DFT results

KSrMg4 (F-43m) was studied in r2SCAN, where its E_form equals 0.04 eV atom⁻¹. As3 B1 In3 Sb1 (Pmm2) was studied in PBEsol, where its N(E) within ~0.2 eV of EF equals 0.115 states/eV per atom, its Hill shear modulus equals 23.95 GPa, its polycrystalline Young's modulus (Hill) equals 63.12 GPa, its VRH Poisson's ratio equals 0.318, its empirical Vickers hardness estimate equals 3.617 GPa and its longitudinal sound speed in the polycrystalline material equals 3.929 km s⁻¹. Within PET-OMat-S+D3(BJ) (machine-learned potential), monoclinic silicon arsenide (C2/m) (under an applied pressure of 1.5 GPa) is found to have a volume per atom of 20.8 Å³ per atom. Within r2SCAN, As1 Ba1 Br1 Ca1 (R-3m) is found to have a volume per atom of 35.0 Å³ per atom. Within HSE06, stannite-type Cu2CdSiTe4 (remark: without LO-TO splitting) is found to have a highest Γ-point phonon frequency of 367 cm⁻¹. germanium dioxide (I-4m2) was studied in HSEsol, where its computed lowest direct band-gap energy E_dir equals 5.733 eV. Experiment gives GeO2 (rutile, P42/mnm) a band gap of 4.68 eV. Within HSEsol, Ag1 Ni3 (C2/m) is found to have a volume per atom of 12.4 Å³ per atom. Within PET-OMAD-S (machine-learned potential), Bi1 Cu1 O2 (P63/mmc) is found to have a C44 of 7.60 GPa and a VRH Poisson's ratio of 0.414. ordered Ga0.5Al0.5N (R3m) was studied in HSE06+BSE, where its index of refraction n at a wavelength of 589 nm accounting for electron-hole attraction equals 2.329. Within rMS-RPBEl, As1 Au1 (P-3m1) (remark: doubtful) is found to have a mean carrier speed at the Fermi energy of 8.451 10⁵ m/s. ordered In1.5Ga0.5S2Te (P1) was studied in PBEsol, where its bulk modulus B0 equals 21 GPa. Within r2SCAN, Au2 Ba1 (P6/mmm) (remark: without LO-TO splitting) is found to have a highest Γ-point phonon frequency of 107 cm⁻¹. Within r2SCAN, rubidium hexafluorotantalate (Fm-3m) (ε_[111] = +2%, uniaxial) is found to have a ΔE vs. the undeformed cell of 0.093 meV atom⁻¹ and a σ_uniaxial (tensile > 0) of 0.059 GPa. Within HSE06, TiIn3N4 (Pm) is found to have a bulk modulus B0 of 135 GPa. Rh9 Ta2 Zr1 (P-3m1) (ε_[11-20] = +2%, uniaxial) was studied in HSE06, where its N(E) within ~0.4 eV of EF equals 0.417 states/eV per atom, its ΔE vs. the undeformed cell equals 7.086 meV atom⁻¹ and its σ_uniaxial (tensile > 0) equals 7.716 GPa. Within r2SCAN, Au1 Ba1 In5 (P4/mmm) is found to have a N(E) within ~0.2 eV of EF of 0.443 states/eV per atom.